Calculated properties

Crystal; Space group; lab value; Functional; Remark; Debye temperature from elastic constants [K]
HgZn4S5; I-4m2, no. 119; -; LDA; -; 285.6
Ag2S; Cmcm, no. 63; Ag2S (α, monoclinic, P21/c): Debye temperature 70 K; PBEsol+U; doubtful: it relaxed to a cell whose proportions differ from the given one's by over 8%; 144.1
GaIn3P4; Cm, no. 8; -; PET-MAD-S 1.6 (machine-learned potential); -; 314.1
PbCuPF; P4/mmm; -; r2SCAN; -; 266.1
CGeSi10; Cm, no. 8; -; PET-OMat-S (machine-learned potential); -; 571.1
AlGaSbAs; Cm; -; PET-OMat-S (machine-learned potential); -; 293.8
In2PAs; Cm, no. 8; -; PET-OMat-S+D3(BJ) (machine-learned potential); -; 257.9
CdSnAs2; P-4m2; CdSnAs2 (I-42d): Debye temperature 234 K (from lattice thermal conductivity and specific heat near 4 K); PBEsol; -; 215.1
PdPtBr8; Imm2, no. 44; -; RPBE; -; 110.5
R8 Si; R-3, no. 148; Si (phase not stated): Debye temperature 645 K (low-temperature value); WC; doubtful; 614.7
Al4P3Sb; Amm2, no. 38; -; SevenNet-l3i5 (machine-learned potential); -; 396.4
Al2GaInO6; R3, no. 146; -; LDA; -; 668.7
Ta2LiNaO6; R3, no. 146; -; PBE; -; 466.9
VTaC2; P4/mmm, no. 123; -; PBEsol; -; 705.3
Hf3ZrO8; Cmmm, no. 65; -; PBEsol; -; 498.2
WC-type CrC; P-6m2; -; PBEsol; -; 1039